Relaxed structures from a DFT study of Al on Hf's site in a stack of amorphous HfO2 and amorphous SiO2 between TiN(001) electrodes with 1.7 more O per nm²

They can include metastable forms and reference structures, such as a clean host or a free molecule. Learned potentials proposed many of the starting structures, and made any amorphous part.

A periodic cell (AlHf34N65O122Si24Ti65), relaxed in r2SCAN:
311
Lattice="10.79 0 0 0 10.79 0 -0.2897 2.055 31.5144" pbc="T T T"
N 10.599 1.156 0.007
N 1.461 3.609 -0.001
N 5.574 4.435 0.04
N 0.602 7.741 0.022
N 8.896 9.423 0.047
N 2.282 10.237 0.046
N 6.423 0.309 0.063
N 3.971 1.962 0.063
N 8.096 2.756 0.12
N 9.738 5.293 0.086
N 7.226 6.897 0.088
N 4.723 8.566 0.082
Ti 4.346 10.647 0.092
Ti 6.001 2.35 0.181
Ti 3.525 4.031 0.16
Ti 1.041 5.713 0.154
Ti 5.155 6.508 0.162
Ti 2.688 8.161 0.159
N 8.516 0.706 2.116
Ti 10.585 1.119 2.082
N 1.851 1.536 2.091
Ti 3.902 1.932 2.145
N 6.02 2.359 2.145
Ti 8.152 2.769 2.137
N 10.168 3.196 2.105
Ti 1.411 3.56 2.145
N 3.517 4.022 2.139
N 7.672 4.845 2.123
Ti 9.708 5.269 2.135
N 1.017 5.685 2.126
Ti 3.094 6.095 2.146
N 5.184 6.517 2.142
Ti 7.289 6.941 2.143
N 9.325 7.35 2.111
Ti 0.554 7.783 2.149
N 2.674 8.181 2.128
N 6.85 9.005 2.107
Ti 8.915 9.429 2.125
N 0.19 9.845 2.084
Ti 2.242 10.292 2.136
N 4.353 10.666 2.129
Ti 6.459 0.283 2.162
Ti 5.637 4.445 2.179
Ti 4.789 8.606 2.169
N 10.582 1.128 4.248
Ti 6.019 2.358 4.242
Ti 3.511 4.029 4.243
Ti 1.034 5.7 4.222
Ti 5.175 6.519 4.244
N 0.614 7.772 4.242
Ti 2.688 8.176 4.244
Ti 6.861 9.014 4.248
N 8.922 9.423 4.242
N 2.273 10.262 4.247
Ti 4.355 10.676 4.244
N 6.439 0.286 4.259
Ti 8.512 0.715 4.313
Ti 1.86 1.541 4.292
N 3.929 1.954 4.268
N 8.094 2.778 4.265
Ti 10.158 3.193 4.303
N 1.439 3.612 4.252
N 5.601 4.441 4.261
Ti 7.682 4.847 4.292
N 9.743 5.273 4.25
N 3.104 6.106 4.272
N 7.264 6.93 4.263
Ti 9.333 7.344 4.294
N 4.778 8.594 4.26
Ti 0.198 9.844 4.254
Ti 5.595 4.455 6.342
Ti 0.624 7.777 6.341
Ti 4.797 8.585 6.346
N 8.514 0.704 6.394
Ti 10.59 1.112 6.395
N 1.856 1.549 6.384
Ti 3.928 1.978 6.425
N 6.014 2.363 6.364
Ti 8.079 2.786 6.402
N 10.154 3.198 6.409
Ti 1.421 3.633 6.365
N 3.511 4.041 6.356
N 7.673 4.855 6.39
Ti 9.752 5.28 6.354
N 1.032 5.704 6.377
Ti 3.124 6.107 6.415
N 5.19 6.521 6.357
Ti 7.255 6.933 6.402
N 9.343 7.347 6.404
N 2.706 8.187 6.368
N 6.864 9.007 6.415
Ti 8.933 9.416 6.355
N 0.213 9.842 6.393
Ti 2.279 10.261 6.355
N 4.362 10.671 6.375
Ti 6.451 11.057 6.355
Ti 1.827 1.562 8.438
Ti 5.991 2.365 8.447
Ti 3.49 4.076 8.42
N 5.576 4.448 8.389
N 9.758 5.27 8.442
Ti 5.197 6.535 8.436
N 4.812 8.618 8.43
N 8.962 9.415 8.437
Ti 4.393 10.605 8.38
Ti 8.497 0.654 8.456
Ti 10.169 3.259 8.461
N 1.409 3.665 8.474
Ti 7.659 4.811 8.473
Ti 0.998 5.749 8.487
Ti 9.398 7.348 8.493
N 0.636 7.781 8.451
Ti 2.711 8.218 8.467
Ti 0.247 9.785 8.485
N 2.319 10.271 8.465
N 6.424 11.066 8.475
N 10.6 1.107 8.589
N 3.913 1.954 8.551
N 8.076 2.766 8.612
N 3.127 6.125 8.61
N 7.276 6.928 8.564
Ti 6.879 9.071 8.587
O 5.905 2.46 10.471
O 7.619 4.79 10.497
O 5.239 6.49 10.518
O 2.879 8.133 10.478
O 0.527 9.895 10.539
O 8.582 11.471 10.49
O 1.733 1.951 10.585
O 3.199 4.074 10.605
O 1.086 5.886 10.596
O 9.284 7.162 10.578
O 7.184 8.933 10.613
Hf 3.896 2.109 10.701
O 10.124 3.06 10.652
Hf 7.234 6.818 10.768
Hf 7.854 2.774 10.931
Hf 3.321 6.194 10.869
Hf -0.093 1 11.047
O 3.94 10.825 11.248
Hf 1.036 3.994 11.37
Hf 2.232 9.676 11.62
Hf 10.48 7.105 12.127
Hf 7.95 10.193 12.068
O 6.855 1.145 12.551
O 10.483 5.105 12.623
O 1.445 8.055 12.646
O 1.291 11.184 12.592
O 9.496 1.178 12.673
O 4.086 2.156 12.73
O 2.531 5.412 12.712
O 8.054 3.536 12.81
O 7.191 6.675 12.849
O 9.48 8.959 12.757
O 5.01 4.505 13.043
O 6.179 9.496 12.956
Hf 4.917 11.11 13.181
O 1.323 3.06 13.256
O 4.271 7.418 13.303
Hf 6.753 4.794 13.745
Hf 3.337 3.722 13.825
Al 1.408 1.361 14.05
Hf 2.513 7.039 14.044
Hf 8.165 1.832 14.083
Hf 6.033 7.866 14.137
O 3.434 9.992 14.061
O 10.155 7.028 14.233
O 8.198 10.489 14.394
Hf 10.386 4.91 14.642
Hf 9.732 9.073 14.823
O 2.899 1.924 14.913
O 6.769 3.208 15.031
O 5.611 11.571 15.043
O 9.69 3.015 15.133
O 1.535 5.517 15.096
O 5.891 6.092 15.136
O 0.251 11.213 15.064
O 1.594 8.474 15.382
O 8.369 5.233 15.451
O 7.896 8.223 15.461
O 4.078 3.986 15.726
O 5.356 9.026 15.757
Hf 3.372 9.403 16.034
O 3.38 7.028 16.119
O 8.099 1.47 16.189
Hf 6.996 10.342 16.232
Hf 4.47 1.932 16.329
Hf 10.175 1.284 16.671
Hf 7.944 3.525 16.729
O 10.2 7.982 16.691
O 10.482 5.467 16.767
Hf 4.868 5.588 16.761
Hf 1.23 6.863 16.793
Hf 8.511 6.739 16.902
O 9.156 10.2 16.908
O 3.145 11.194 16.932
O 0.988 2.706 17.05
O 6.056 3.892 17.518
O 6.522 6.762 17.545
O 5.944 11.587 17.555
O 9.456 2.77 17.911
O 6.892 9.316 18.09
O 3.908 2.578 18.237
O 8.449 5.022 18.184
O 1.353 8.448 18.203
O 0.452 11.094 18.179
Hf 2.062 1.68 18.396
Hf 0.073 4.108 18.395
Hf 10.189 9.242 18.41
O 1.538 5.699 18.456
O 3.967 9.021 18.471
O 4.252 6.211 18.563
O 9.017 7.464 18.942
Hf 5.567 7.876 18.938
O 7.4 2.022 19.302
Hf 5.724 3.003 19.305
Hf 6.891 10.917 19.349
O 1.527 3.267 19.516
Hf 2.414 9.06 19.774
O 8.906 10.287 19.933
Hf 2.778 5.522 20.015
Hf 8.378 5.86 20.059
O 2.578 11.232 20.059
O 5.178 11.921 20.145
O 10.09 4.726 20.441
O 0.35 9.255 20.396
O 6.949 4.288 20.522
O 4.492 4.444 20.522
O 6.161 6.634 20.484
O 2.988 7.417 20.598
O 6.187 9.307 20.591
Si 3.843 11.614 21.001
Si 5.782 5.217 21.196
Si 9.927 10.012 21.198
O 1.606 5.195 21.584
O 4.071 10.16 21.71
Si 0.197 4.504 21.873
O 10.513 11.321 21.905
O 3.715 2.09 21.997
O 8.269 6.252 21.979
Si 5.632 9.724 22.05
O 0.349 2.951 22.293
O 9.234 9.073 22.319
O 6.449 11.056 22.526
O 5.621 5.154 22.789
Si 0.385 1.519 22.995
O 10.217 5.133 23.155
O 5.615 8.65 23.243
O 1.912 11.847 23.342
Si 8.807 5.874 23.442
O 6.463 2.754 23.451
Si 3.3 1.842 23.575
O 0.603 8.422 23.64
Si 9.773 8.61 23.791
Si 6.161 12.002 23.842
Si 6.301 4.284 23.998
O 3.16 9.138 24.049
O 4.566 11.811 24.186
O 7.753 4.941 24.263
O 9.057 7.249 24.255
O 10.433 12.155 24.423
O 3.095 3.136 24.512
Si 4.591 8.511 24.491
Si 1.726 8.844 24.737
O 4.31 6.959 24.839
O 9.516 9.754 24.898
O 7.069 11.497 25.041
O 5.333 4.242 25.3
O 1.223 10.188 25.462
Si 10.545 10.886 25.454
Si 3.809 3.896 25.777
O 1.934 7.637 25.803
O 5.12 9.168 25.876
O 2.933 5.211 26.114
Si 3.268 6.764 26.091
Si 7.155 11.589 26.666
O 10.262 11.35 26.944
O 7.871 2.212 26.974
O 7.866 10.216 27.149
O 3.787 3.116 27.178
O 5.626 11.722 27.197
O 3.994 7.362 27.425
Si 4.918 8.711 27.448
O 8.23 4.819 27.601
O 8.688 7.51 27.615
O 1.717 12.446 27.645
O 10.194 3.013 27.816
Si 8.595 3.271 27.976
Si 0.134 12.369 28.022
Si 7.915 8.891 28.11
O 6.329 8.465 28.155
O 4.18 9.884 28.313
Si 2.849 2.547 28.384
Si 8.558 6.135 28.531
Si 5.014 11.271 28.625
O 3.942 12.387 29.227
O 2.117 3.525 29.417
O 9.829 5.661 29.444
O 8.123 2.927 29.481
O 8.682 9.303 29.47
O -0.064 11.82 29.505
O 7.372 6.514 29.574
O 6.257 11.066 29.594
Ti 8.188 2.79 31.297
Ti 1.649 3.597 31.282
Ti 9.93 5.295 31.266
Ti 8.985 9.372 31.276
Ti -0.093 11.86 31.348
Ti 7.33 6.865 31.381
N 2.81 8.155 31.511
Ti 6.542 11.082 31.45

A periodic cell (AlHf34N65O122Si24Ti65), relaxed in r2SCAN:
311
Lattice="10.79 0 0 0 10.79 0 -0.2897 2.055 31.5144" pbc="T T T"
N 6.384 0.362 0.043
N 3.931 2.018 0.044
N 5.537 4.492 0.021
N 0.566 7.795 0.012
N 8.859 9.478 0.035
N 2.245 10.294 0.032
N 8.058 2.806 0.108
Ti 3.485 4.089 0.141
N 9.703 5.342 0.073
Ti 1.004 5.769 0.138
Ti 5.118 6.566 0.146
N 7.189 6.949 0.075
Ti 2.647 8.217 0.144
N 4.687 8.621 0.07
Ti 4.312 10.697 0.079
Ti 5.962 2.405 0.164
Ti 6.417 0.343 2.147
N 8.476 0.765 2.1
Ti 10.546 1.178 2.07
N 1.813 1.595 2.076
Ti 3.861 1.992 2.128
N 5.979 2.418 2.129
Ti 8.111 2.827 2.121
N 10.129 3.254 2.087
Ti 1.374 3.618 2.127
N 3.477 4.082 2.121
N 7.632 4.903 2.106
Ti 9.668 5.326 2.122
N 0.977 5.745 2.109
Ti 3.055 6.156 2.128
N 5.143 6.577 2.126
Ti 7.247 6.999 2.126
N 9.284 7.409 2.094
Ti 0.516 7.845 2.136
N 2.634 8.242 2.113
N 6.81 9.065 2.094
Ti 8.875 9.489 2.112
N 0.15 9.905 2.068
Ti 2.203 10.354 2.12
N 4.313 10.726 2.114
Ti 5.596 4.505 2.161
Ti 4.748 8.665 2.155
N 6.395 0.352 4.246
N 10.539 1.193 4.231
Ti 5.976 2.423 4.225
N 8.05 2.843 4.248
N 1.396 3.678 4.231
Ti 3.467 4.095 4.224
N 5.557 4.507 4.243
N 9.699 5.338 4.232
Ti 0.99 5.766 4.206
Ti 5.132 6.586 4.225
N 7.221 6.996 4.247
N 0.57 7.839 4.225
Ti 2.645 8.245 4.23
N 4.734 8.661 4.245
Ti 6.817 9.08 4.234
N 8.879 9.489 4.227
Ti 0.154 9.911 4.234
N 2.23 10.329 4.234
Ti 4.312 10.743 4.228
Ti 8.467 0.779 4.296
Ti 1.818 1.606 4.28
N 3.886 2.02 4.252
Ti 10.114 3.258 4.281
Ti 7.639 4.913 4.276
N 3.06 6.174 4.252
Ti 9.288 7.41 4.274
N 5.967 2.435 6.347
Ti 1.373 3.703 6.341
N 3.464 4.112 6.33
Ti 5.55 4.526 6.323
Ti 9.701 5.353 6.33
N 5.144 6.596 6.337
Ti 0.575 7.855 6.321
N 2.659 8.264 6.348
Ti 4.749 8.666 6.333
Ti 8.886 9.489 6.338
Ti 2.234 10.337 6.346
Ti 6.402 11.13 6.344
N 8.465 0.775 6.378
Ti 10.541 1.182 6.373
N 1.81 1.623 6.371
Ti 3.886 2.048 6.407
Ti 8.032 2.856 6.388
N 10.107 3.269 6.39
N 7.627 4.926 6.371
N 0.983 5.778 6.352
Ti 3.078 6.183 6.394
Ti 7.206 7.004 6.387
N 9.294 7.42 6.386
N 6.817 9.08 6.401
N 0.167 9.917 6.38
N 4.316 10.746 6.371
Ti 8.45 0.725 8.445
Ti 1.776 1.648 8.425
Ti 5.941 2.445 8.427
Ti 10.123 3.329 8.442
N 1.358 3.744 8.444
Ti 3.438 4.155 8.387
N 5.527 4.527 8.369
Ti 7.617 4.893 8.449
N 9.707 5.345 8.418
Ti 0.933 5.821 8.448
Ti 5.158 6.611 8.412
N 0.584 7.862 8.428
Ti 2.663 8.307 8.439
N 4.766 8.694 8.414
N 8.913 9.49 8.422
Ti 4.349 10.691 8.4
N 3.864 2.041 8.532
Ti 9.342 7.429 8.482
Ti 0.191 9.866 8.487
N 2.266 10.355 8.463
N 6.377 11.145 8.462
N 10.549 1.191 8.558
N 8.028 2.843 8.589
N 3.072 6.21 8.56
N 7.227 7.001 8.553
Ti 6.824 9.139 8.569
O 2.848 8.242 10.449
O 8.523 0.756 10.473
O 5.859 2.562 10.463
O 7.579 4.865 10.483
O 5.187 6.566 10.517
O 9.225 7.247 10.544
O 0.445 9.998 10.512
O 1.688 2.052 10.581
O 3.143 4.173 10.555
O 1.004 5.98 10.554
O 7.127 8.996 10.6
Hf 3.854 2.23 10.687
O 10.073 3.129 10.658
Hf 3.249 6.279 10.764
Hf 7.181 6.877 10.77
Hf 7.809 2.855 10.886
Hf 10.634 1.085 11.059
O 3.984 10.942 11.078
Hf 0.99 4.102 11.37
Hf 2.248 9.844 11.535
Hf 10.475 7.178 12.058
Hf 7.909 10.215 12.056
O 6.789 1.155 12.522
O 10.325 5.206 12.546
O 1.172 11.327 12.549
O 2.525 5.58 12.613
O 1.411 8.213 12.551
O 9.405 1.096 12.681
O 3.976 2.216 12.726
O 7.995 3.524 12.798
O 9.392 8.906 12.767
O 7.119 6.687 12.861
O 6.125 9.507 12.981
Hf 4.899 11.169 13.111
O 4.939 4.527 13.205
O 1.209 3.477 13.336
O 4.247 7.548 13.51
O 3.134 10.199 13.586
Hf 6.742 4.803 13.783
Hf 3.239 3.755 13.927
Hf 2.421 7.186 13.94
Hf 8.113 1.806 14.057
O 10.47 7.078 14.238
Hf 6.048 7.882 14.199
Al 1.816 11.336 14.178
O 8.162 10.445 14.409
Hf 10.631 4.741 14.498
Hf 9.749 9.035 14.805
O 2.871 1.814 14.932
O 5.601 11.524 15.006
O 9.742 2.921 15.099
O 6.795 3.2 15.053
O 1.768 5.507 15.053
O 0.336 10.795 15.101
O 5.919 6.093 15.222
O 8.455 5.193 15.413
O 7.94 8.159 15.505
O 1.903 8.437 15.517
O 4.093 3.867 15.825
O 5.304 9.039 15.839
O 8.145 1.423 16.156
Hf 4.466 1.819 16.331
Hf 7.035 10.322 16.262
O 3.485 6.876 16.507
Hf 10.239 1.203 16.595
O -0.146 5.306 16.645
Hf 8.06 3.486 16.675
O 10.324 7.917 16.702
Hf 3.482 9.072 16.679
Hf 4.962 5.452 16.843
Hf 1.35 6.732 16.782
Hf 8.633 6.657 16.869
O 9.165 10.146 16.95
O 1.045 2.594 17.047
O 3.183 11.062 16.994
O 6.211 3.796 17.576
O 6.681 6.611 17.637
O 6.017 11.556 17.581
O 9.515 2.628 17.89
O 6.905 9.222 18.101
O 8.696 4.924 18.165
O 1.567 8.46 18.185
O 0.479 11.034 18.169
O 3.969 2.469 18.262
Hf 0.102 4.035 18.338
Hf 2.108 1.589 18.428
Hf 10.293 9.183 18.384
O 1.559 5.659 18.492
O 4.428 6.03 18.722
O 4.091 8.874 18.661
O 9.111 7.383 18.943
Hf 5.73 7.691 19.033
Hf 5.83 2.843 19.304
O 7.497 1.851 19.438
Hf 6.968 10.77 19.399
O 1.636 3.253 19.485
O 8.98 10.138 19.945
Hf 2.826 5.269 20.018
Hf 2.443 8.879 19.951
Hf 8.488 5.761 20.06
O 2.596 11.105 20.076
O 5.218 11.754 20.14
O 10.191 4.628 20.443
O 0.4 9.073 20.413
O 7.059 4.187 20.487
O 4.597 4.245 20.564
O 6.281 6.518 20.583
O 2.96 7.189 20.652
O 6.295 9.167 20.653
Si 3.884 11.472 20.994
Si 5.874 5.062 21.203
Si 9.975 9.845 21.216
O 1.718 4.985 21.641
O 4.104 9.989 21.677
Si 0.271 4.36 21.881
O -0.178 11.133 21.91
O 3.748 1.938 21.995
O 8.416 6.13 21.981
Si 5.677 9.606 22.077
O 0.338 2.786 22.242
O 9.259 8.939 22.346
O 6.453 10.962 22.54
O 5.713 5.057 22.796
Si 0.409 12.174 22.994
O 10.317 4.986 23.183
O 5.647 8.565 23.293
O 1.937 11.771 23.393
O 6.483 2.659 23.45
Si 8.907 5.735 23.456
Si 3.333 1.758 23.581
O 0.639 8.348 23.656
Si 9.806 8.492 23.824
Si 6.175 11.914 23.852
Si 6.365 4.186 24.013
O 3.178 9.073 24.068
O 4.585 11.719 24.206
O 7.837 4.806 24.263
O 9.136 7.108 24.283
O 10.413 12.029 24.396
O 3.158 3.084 24.479
Si 4.608 8.453 24.53
Si 1.747 8.777 24.767
O 4.341 6.902 24.879
O 9.525 9.63 24.932
O 7.089 11.434 25.053
O 5.386 4.174 25.308
O 1.221 10.111 25.493
Si 10.534 10.795 25.468
Si 3.85 3.84 25.761
O 1.957 7.572 25.832
O 5.114 9.13 25.909
O 2.968 5.15 26.111
Si 3.294 6.704 26.124
Si 7.133 11.571 26.678
O 10.246 11.319 26.935
O 7.82 2.212 26.972
O 3.794 3.059 27.159
O 7.858 10.213 27.167
O 5.593 11.686 27.181
O 4.004 7.317 27.461
Si 4.906 8.684 27.483
O 8.206 4.83 27.583
O 8.671 7.518 27.611
O 1.684 12.452 27.62
O 10.155 3.006 27.767
Si 8.562 3.279 27.957
Si 0.102 12.37 27.998
Si 7.905 8.892 28.126
O 6.318 8.473 28.191
O 4.155 9.861 28.332
Si 2.824 2.539 28.364
Si 8.535 6.141 28.523
Si 4.981 11.262 28.621
O 3.901 12.372 29.215
O 2.104 3.541 29.384
O 9.806 5.676 29.433
O 8.1 2.956 29.468
O 8.677 9.319 29.475
O -0.098 11.853 29.491
O 7.348 6.528 29.562
O 6.233 11.093 29.584
Ti 8.147 2.841 31.287
Ti 1.621 3.643 31.251
Ti 9.9 5.34 31.264
Ti 8.954 9.421 31.282
Ti -0.134 11.916 31.337
Ti 7.295 6.914 31.364
Ti 6.51 11.137 31.442
N 10.276 3.262 31.506
N 1.138 5.716 31.494
N 2.771 8.212 31.494

A periodic cell (AlHf34N65O122Si24Ti65), relaxed in r2SCAN:
311
Lattice="10.79 0 0 0 10.79 0 -0.2897 2.055 31.5144" pbc="T T T"
N 6.433 0.327 0.037
N 3.981 1.979 0.037
N 5.585 4.453 0.012
N 0.614 7.757 -0.002
N 8.908 9.443 0.027
N 2.293 10.254 0.031
N 8.111 2.772 0.098
Ti 3.538 4.049 0.13
N 9.751 5.307 0.061
Ti 1.052 5.727 0.127
Ti 5.167 6.526 0.134
N 7.237 6.914 0.064
Ti 2.697 8.177 0.133
N 4.735 8.584 0.056
Ti 4.359 10.664 0.066
Ti 6.013 2.366 0.156
Ti 6.47 0.304 2.136
N 8.526 0.725 2.091
Ti 10.595 1.138 2.069
N 1.864 1.555 2.064
Ti 3.917 1.947 2.119
N 6.032 2.378 2.122
Ti 8.161 2.789 2.108
N 10.18 3.214 2.082
Ti 1.423 3.578 2.119
N 3.529 4.039 2.108
N 7.685 4.863 2.096
Ti 9.72 5.285 2.112
N 1.029 5.702 2.099
Ti 3.106 6.112 2.118
N 5.195 6.535 2.111
Ti 7.3 6.959 2.114
N 9.335 7.368 2.083
Ti 0.569 7.804 2.124
N 2.685 8.2 2.103
Ti 4.795 8.627 2.141
N 6.861 9.024 2.082
Ti 8.926 9.447 2.1
N 0.202 9.863 2.063
Ti 2.254 10.31 2.109
N 4.363 10.685 2.108
Ti 5.651 4.463 2.152
N 6.45 0.31 4.233
N 10.593 1.148 4.219
N 3.942 1.974 4.247
Ti 6.028 2.38 4.214
N 8.106 2.8 4.243
N 1.453 3.629 4.221
Ti 3.523 4.046 4.217
N 5.613 4.463 4.231
N 9.756 5.293 4.226
Ti 1.043 5.714 4.197
N 3.115 6.126 4.235
Ti 5.19 6.54 4.212
N 7.276 6.952 4.234
N 0.624 7.79 4.217
Ti 2.695 8.198 4.214
N 4.787 8.614 4.227
Ti 6.872 9.035 4.218
N 8.931 9.445 4.211
Ti 0.206 9.866 4.236
N 2.284 10.282 4.229
Ti 4.367 10.699 4.232
Ti 8.518 0.737 4.284
Ti 1.877 1.555 4.268
Ti 10.173 3.214 4.277
Ti 7.697 4.87 4.265
Ti 9.343 7.365 4.261
N 6.022 2.391 6.348
Ti 1.441 3.637 6.334
N 3.527 4.064 6.318
Ti 5.616 4.477 6.307
Ti 9.764 5.301 6.327
N 1.042 5.718 6.348
N 5.202 6.546 6.32
Ti 0.627 7.793 6.314
N 2.712 8.209 6.329
Ti 4.809 8.611 6.307
Ti 8.942 9.443 6.321
Ti 2.281 10.271 6.345
N 4.372 10.697 6.339
Ti 6.464 11.093 6.326
N 8.522 0.732 6.368
Ti 10.593 1.139 6.352
N 1.872 1.562 6.357
Ti 3.949 2.004 6.396
Ti 8.086 2.814 6.399
N 10.17 3.22 6.388
N 7.689 4.883 6.359
Ti 3.132 6.136 6.363
Ti 7.264 6.955 6.372
N 9.35 7.369 6.377
N 6.873 9.034 6.378
N 0.214 9.862 6.36
N 5.604 4.482 8.346
Ti 4.437 10.655 8.315
Ti 8.496 0.689 8.429
Ti 1.853 1.552 8.427
Ti 5.965 2.399 8.447
Ti 10.226 3.261 8.433
Ti 3.523 4.097 8.392
Ti 7.681 4.864 8.431
N 9.774 5.291 8.425
Ti 5.216 6.569 8.397
N 0.637 7.802 8.417
Ti 2.72 8.239 8.405
N 4.828 8.651 8.373
N 8.948 9.448 8.401
Ti 0.19 9.817 8.45
N 10.591 1.146 8.518
N 1.442 3.649 8.455
Ti 0.992 5.749 8.457
N 3.128 6.171 8.518
N 7.28 6.962 8.548
Ti 9.393 7.377 8.481
Ti 6.893 9.092 8.548
N 6.432 11.102 8.45
N 3.927 1.981 8.634
N 8.088 2.807 8.591
N 2.334 10.249 8.556
O 1.892 1.31 10.399
O 3.513 4.245 10.369
O 2.949 8.248 10.408
O 8.566 0.763 10.488
O 5.888 2.486 10.525
O 7.642 4.853 10.466
O 1.092 5.912 10.549
O 5.221 6.56 10.5
O 9.251 7.28 10.547
O 0.234 9.917 10.495
O 7.146 8.99 10.581
O 10.251 3.058 10.737
Hf 3.259 6.241 10.737
Hf 7.826 2.854 10.81
Hf 7.207 6.857 10.775
Hf 3.807 2.316 10.864
Hf 2.204 10.001 11.06
Hf 10.645 1.037 11.169
Hf 0.823 4.252 11.694
O 3.971 11.08 11.714
Hf 7.908 10.237 12.037
Hf 10.472 7.416 12.089
O 2.381 2.969 12.19
O 1.481 8.333 12.45
O 10.198 5.438 12.588
O 1.241 11.09 12.606
O 6.659 0.97 12.668
O 9.371 1.138 12.739
O 2.548 5.653 12.659
O 7.834 3.45 12.768
O 6.978 6.477 12.835
O 9.373 9.013 12.81
O 6.301 9.252 13.008
O 4.682 3.815 13.055
Hf 4.998 10.671 13.411
Hf 6.372 4.57 13.611
O 4.257 7.726 13.605
O 0.778 3.704 13.74
Hf 2.404 7.345 13.923
Hf 2.835 3.865 14.027
Hf 8.013 1.813 14.123
Al 1.826 11.311 14.247
O 10.412 7.248 14.253
Hf 6.161 7.698 14.308
O 3.225 10.171 14.42
O 8.163 10.504 14.496
Hf 10.36 5.02 14.636
O 2.913 1.911 14.712
Hf 9.755 9.155 14.906
O 6.682 3.243 15.07
O 1.676 5.692 15.075
O 5.67 5.886 15.053
O 5.646 11.621 15.085
O 9.515 3.067 15.185
O 0.296 10.944 15.163
O 8.351 5.339 15.517
O 7.905 8.189 15.508
O 1.698 8.503 15.516
O 5.367 9.118 15.73
O 3.892 3.951 15.89
O 8.062 1.5 16.242
Hf 4.459 1.965 16.329
Hf 7.012 10.38 16.319
O 3.451 7.08 16.443
Hf 3.435 9.282 16.377
Hf 10.164 1.333 16.642
Hf 7.99 3.599 16.696
O 10.561 5.445 16.743
Hf 4.805 5.519 16.843
Hf 1.297 6.873 16.809
O 10.228 8.006 16.755
Hf 8.53 6.769 16.989
O 9.139 10.229 16.964
O 3.121 11.255 16.966
O 0.997 2.706 17.05
O 6.485 6.752 17.481
O 6.083 3.861 17.551
O 5.941 11.594 17.63
O 9.465 2.782 17.929
O 6.89 9.275 18.125
O 8.504 5.039 18.218
O 1.443 8.548 18.206
O 0.415 11.152 18.204
O 3.934 2.554 18.279
Hf 2.077 1.684 18.42
Hf 0.089 4.134 18.388
Hf 10.24 9.287 18.436
O 1.526 5.762 18.518
O 4.02 9.018 18.54
O 4.316 6.115 18.699
O 9.028 7.462 19.009
Hf 5.598 7.798 18.981
Hf 5.777 2.935 19.318
O 7.445 1.935 19.424
Hf 6.899 10.859 19.419
O 1.609 3.353 19.502
Hf 2.43 9.012 19.876
O 8.923 10.227 19.982
Hf 2.778 5.402 20.051
Hf 8.426 5.838 20.121
O 2.562 11.22 20.076
O 5.177 11.869 20.183
O 0.376 9.209 20.436
O 7.004 4.244 20.537
O 10.14 4.707 20.477
O 6.228 6.578 20.511
O 4.537 4.353 20.566
O 2.975 7.34 20.628
O 6.185 9.238 20.634
Si 3.833 11.58 21.019
Si 5.822 5.151 21.209
Si 9.936 9.944 21.244
O 1.652 5.129 21.667
O 4.041 10.1 21.704
Si 0.228 4.456 21.917
O 10.53 11.249 21.949
O 3.696 2.043 22.024
O 8.313 6.21 22.038
Si 5.606 9.674 22.074
O 0.347 2.888 22.292
O 9.245 9 22.359
O 6.416 11.013 22.539
O 5.664 5.134 22.805
Si 0.381 12.262 23.026
O 10.247 5.066 23.208
O 5.599 8.61 23.273
O 1.906 11.813 23.396
O 6.45 2.719 23.456
Si 8.839 5.812 23.498
Si 3.293 1.812 23.605
O 0.612 8.376 23.683
Si 9.782 8.551 23.837
Si 6.148 11.969 23.852
Si 6.315 4.247 24.015
O 3.156 9.111 24.086
O 4.558 11.779 24.214
O 7.777 4.875 24.301
O 9.086 7.186 24.317
O 10.414 12.117 24.445
O 3.098 3.121 24.523
Si 4.585 8.48 24.527
Si 1.727 8.814 24.782
O 4.308 6.93 24.878
O 9.513 9.707 24.927
O 7.071 11.471 25.04
O 5.339 4.221 25.31
O 1.213 10.158 25.496
Si 10.532 10.851 25.479
Si 3.816 3.879 25.786
O 1.942 7.618 25.858
O 5.121 9.143 25.905
O 2.936 5.187 26.145
Si 3.273 6.739 26.136
Si 7.147 11.581 26.665
O 7.857 2.209 26.965
O 10.251 11.329 26.962
O 7.861 10.211 27.147
O 3.804 3.091 27.181
O 5.613 11.707 27.185
O 4.008 7.338 27.466
Si 4.924 8.694 27.478
O 8.235 4.821 27.578
O 8.692 7.513 27.599
O 1.716 12.445 27.628
O 10.192 3.011 27.781
Si 8.595 3.272 27.954
Si 0.134 12.372 28.011
Si 7.924 8.89 28.11
O 6.338 8.465 28.181
O 4.183 9.872 28.334
Si 2.848 2.538 28.378
Si 8.568 6.135 28.511
Si 5.014 11.266 28.623
O 3.938 12.377 29.225
O 2.118 3.527 29.399
O 9.841 5.665 29.42
O 8.133 2.937 29.462
O 8.705 9.309 29.457
O -0.056 11.841 29.498
O 7.383 6.513 29.555
O 6.272 11.081 29.575
Ti 9.941 5.307 31.245
Ti 8.201 2.807 31.279
Ti 1.657 3.614 31.267
Ti 9.003 9.387 31.265
Ti -0.085 11.881 31.337
Ti 7.343 6.882 31.359
Ti 6.554 11.1 31.431
N 10.32 3.228 31.499
N 1.183 5.681 31.489
N 2.821 8.171 31.483
